Calculated properties

One triplet O2 molecule in amorphous phase of SiO2 (at one cell's lowest site, centred 3.11 Å from the nearest atom of the undisturbed glass, closest contact O to O 3.08 Å, at rest) was studied in r²SCAN+rVV10 (remark: a learned potential made the glass; the search can miss sites where the gas takes an electron or reacts), where its sum of the net Bader charges of the molecule's atoms equals -0.01 e, its proportion of the isolated molecule's spin that remains localised on it equals 0.99, its length of the intramolecular bond (r_intra) equals 1.225 Å, its maximum host-atom displacement equals 0.03 Å and its strain energy of the glass network equals 0.00 eV.
One CO molecule in porous carbon-doped oxide (SiCOH) with a methyl-to-silicon ratio of 2:3 (Si27C18O45H54 supercell) (at one cell's bottleneck, centred 3.02 Å from the nearest atom of the undisturbed glass, closest contact O to H 2.97 Å, at the transition state) was studied in r²SCAN+rVV10 (remark: the glass is a bond-switching model; a lower path may be missing; the top is approximate, as no saddle converged), where its sum of the net Bader charges of the molecule's atoms equals 0.00 e, its length of the intramolecular bond (r_intra) equals 1.136 Å, its maximum host-atom displacement equals 0.10 Å and its strain energy of the glass network equals 0.00 eV.